Within r²SCAN+U, ScV3O6 in P1 is found to have a crystallographic density D$_{x}$ of 4.64 g/cm³ and an energy above the convex hull of competing phases of 24 meV atom⁻¹.
Within r²SCAN+rVV10, Al3CO2 in P1 is found to have a crystallographic density D$_{x}$ of 3.32 g/cm³, an energy above the convex hull of competing phases of 122 meV atom⁻¹ and a cohesive energy (E$_{coh}$) of 5.94 eV per atom.
Within r2SCAN meta-GGA, zinc indium nitride (Zn$_{3}$InN$_{3}$) in P2/m, monoclinic is found to have a crystallographic density D$_{x}$ of 6.49 g/cm³, an energy above the convex hull of competing phases of 61 meV atom⁻¹, a cohesive energy (E$_{coh}$) of 3.01 eV per atom and a N(E$_{F}$) of 0.00 per eV per atom.
Al1 Fe1 Ga1 In1 O6 in P3m1, trigonal was studied in r²SCAN+U, where its crystallographic density D$_{x}$ equals 5.65 g/cm³ and its energy above the convex hull of competing phases equals 83 meV atom⁻¹.